DFT results

MgSnO2 (P2_1/m), +1.2% shear strain between [001] and [010] / r2SCAN+D3(BJ) / mean distance to the closest neighbouring atom: 2.022 angstrom / min. Mg–1NN distance: 1.979 angstrom / longest center-to-vertex distance in the Mg coordination polyhedron: 2.004 angstrom
Se (P3_121), +1.5% shear strain between [11-20] and [1-100] / PBE+D3(BJ) / mean distance to the closest neighbouring atom: 2.443 angstrom / min. Se–1NN distance: 2.442 angstrom / longest center-to-vertex distance in the Se coordination polyhedron: 2.447 angstrom
TaTiN2 (P4/mmm) / PET-OMat-S (machine-learned potential) / V/N: 10 Å^3/atom
4H-C, +1.6% uniaxial strain along [0001], other dimensions held / PET-OMat-S (machine-learned potential) / energy difference ΔE with respect to the unstrained lattice: 5.336 meV atom⁻¹ / uniaxial stress (tension positive): 18.31 GPa